* TlY<sub>3</sub>O<sub>6</sub> in R-3: r2SCAN meta-GGA ab-plane hole mass 2.5 m_e, hole effective mass along the c axis 6.8 m_e
* Ta<sub>2</sub>FeGa<sub>3</sub> in P6<sub>3</sub>/mmc: r2SCAN meta-GGA ⟨q<sub>Bader</sub>⟩(Ta) 0.70 e, ⟨q<sub>Bader</sub>⟩(Fe) -0.32 e, ⟨q<sub>Bader</sub>⟩(Ga) -0.36 e
* Hf<sub>4</sub>CN<sub>2</sub> in C2/m: r2SCAN meta-GGA PDOS(E<sub>F</sub>) of hafnium 5d orbitals per eV per atom of Hf 0.34, PDOS(E<sub>F</sub>) of carbon 2p orbitals per eV per atom of C 0.11, PDOS(E<sub>F</sub>) of nitrogen 2p orbitals per eV per atom of N 0.072
* YCo<sub>4</sub>Zn<sub>8</sub> in I4/mmm: r2SCAN meta-GGA volume 14 Å^3/atom
* Ta<sub>3</sub>C in Pmmn: r2SCAN meta-GGA ⟨V<sub>Bader</sub>⟩(Ta) 16.4 Å^3, ⟨V<sub>Bader</sub>⟩(C) 11.1 Å^3
* V<sub>3</sub>GaC<sub>2</sub> in P6<sub>3</sub>/mmc: r2SCAN meta-GGA PDOS(E<sub>F</sub>) of vanadium 3d orbitals per eV per atom of V 1.06, PDOS(E<sub>F</sub>) of gallium 4s orbitals per eV per atom of Ga 0.005, PDOS(E<sub>F</sub>) of gallium 4p orbitals per eV per atom of Ga 0.071, PDOS(E<sub>F</sub>) of carbon 2p orbitals per eV per atom of C 0.066
* Mg<sub>6</sub>PdAu<sub>5</sub> in Immm: r2SCAN meta-GGA occupation n_4d per Pd atom 9.7, centre of gravity of the occupied Pd 4d states with respect to the Fermi energy -2.99 eV, occupation n_5d per Au atom 9.8, centre of gravity of the occupied Au 5d states with respect to the Fermi energy -5.11 eV
* Mg<sub>2</sub>Sc<sub>3</sub>TiS<sub>8</sub> in R-3m: r2SCAN meta-GGA electron mass m* in the basal (ab) plane 0.91 m_e, c-axis electron effective mass 0.61 m_e